At the r2SCAN level, an H atom (of a hydroxyl; nearest O at 1.002 and 1.70 Å; its O has Ga at 1.90 Å (which has 4 O), Ga at 2.06 Å (5 O)) at an O vacancy holding two H (charge +2; as one H on metal and a hydroxyl; the missing O was bonded to 1 Ga and 2 Zn; nearest metals Ga at 2.1 Å, Zn at 2.2 Å, Zn at 2.5 Å, Zn at 3.3 Å and Ga at 3.9 Å) in low-density amorphous structure of InGaZnO4 at 5.53 grams per cubic centimetre (remark: such values missed their lab check, which had only other elements; a learned potential made the glass) shows a ²H C_Q of 0.188 MHz and a quadrupolar asymmetry of 0.07.